* ordered AlAs0.5P0.5 (P-4m2): r2SCAN largest linear electro-optic coefficient 1.06 pm/V, (n³r)_max 23.1 pm/V, largest electro-optic n³r normalised to the permittivity along the field 2.34 pm/V
* lithium aluminum selenide (Pna2_1): r2SCAN largest linear electro-optic coefficient 0.44 pm/V